DFT results

[MACE-MPA-0 (machine-learned potential)] double perovskite NbAlSr₂O₆, -0.5% (110) biaxial strain: strain energy per atom = 0.647 meV per atom, ⟨σ∥⟩ (tension positive) = -1.714 GPa
[r2SCAN] tetragonal BeGeN₂ (space group I4̄2d, No. 122), +2.4% (001) biaxial strain: strain energy per atom = 10.96 meV per atom, ⟨σ∥⟩ (tension positive) = 7.933 GPa
[MACE-MPA-0 (machine-learned potential)] InAl2N3 (space group I-4m2), +1% biaxial strain in the (001) plane: strain energy per atom = 1.493 meV per atom, ⟨σ∥⟩ (tension positive) = 1.932 GPa
[PET-OMat-S (machine-learned potential)] orthorhombic Ga₂IrSc (space group Cmcm, No. 63), uniaxial [010] strain of -1.5%: strain energy per atom = 1.458 meV per atom, σ_uniaxial (tensile > 0) = -1.725 GPa
[PBEsol] monoclinic SnPbSSe (space group P2/m, No. 10), -0.8% (010) biaxial strain: strain energy per atom = 1.139 meV per atom, ⟨σ∥⟩ (tension positive) = -0.888 GPa
[PBEsol] orthorhombic AlB₂N₃ (space group Cmc2₁, No. 36), +2% (001) biaxial strain: strain energy per atom = 12.28 meV per atom, ⟨σ∥⟩ (tension positive) = 13.47 GPa
[SevenNet-l3i5 (machine-learned potential)] orthorhombic Sn₂OFBr (space group Cmme, No. 67), under +3.6% shear between [010] and [001]: strain energy per atom = -1.004 meV per atom, τ_shear = 0.116 GPa
[r²SCAN+rVV10] monoclinic PbSn₂GeSe₂Te₂ (space group Pm, No. 6), +1.6% biaxial strain parallel to (001), zero out-of-plane strain: strain energy per atom = 3.590 meV per atom, ⟨σ∥⟩ (tension positive) = 1.173 GPa
[PET-MAD-S 1.6 (machine-learned potential)] rhombohedral AlAuS₂ (space group R3̄m, No. 166), -1% (0001) biaxial strain: strain energy per atom = 1.670 meV per atom, ⟨σ∥⟩ (tension positive) = -1.430 GPa
[PBEsol] orthorhombic GaO (space group Imm2, No. 44), uniaxial [010] strain of +1%: strain energy per atom = 0.435 meV per atom, σ_uniaxial (tensile > 0) = 0.914 GPa
[rev-vdW-DF2] NaCl-type BaTe, +3% biaxial strain parallel to (110), zero out-of-plane strain: strain energy per atom = 16.38 meV per atom, ⟨σ∥⟩ (tension positive) = 1.867 GPa
[GFN1-xTB (tight binding)] trigonal In₄NPAs₂ (space group P3m1, No. 156), +3% biaxial strain parallel to (101̄0), zero out-of-plane strain: strain energy per atom = 17.20 meV per atom, ⟨σ∥⟩ (tension positive) = 3.445 GPa
[PBEsol] monoclinic SnGeSTe (space group Pm, No. 6), +1% biaxial strain parallel to (100), zero out-of-plane strain: strain energy per atom = 1.584 meV per atom, ⟨σ∥⟩ (tension positive) = 0.923 GPa
[r2SCAN] orthorhombic SbNbO₄ (space group Cmc2₁, No. 36), -1.6% (001) biaxial strain: strain energy per atom = 5.188 meV per atom, ⟨σ∥⟩ (tension positive) = -3.756 GPa
[PBEsol] MgCd3SeTe3 (space group P3m1), +0.75% uniaxial strain along [11-20]: strain energy per atom = 0.209 meV per atom, σ_uniaxial (tensile > 0) = 0.276 GPa
[PBEsol] stannite ZnCu₂GeSe₄, uniaxial [100] strain of -1.2%: strain energy per atom = 0.459 meV per atom, σ_uniaxial (tensile > 0) = -0.574 GPa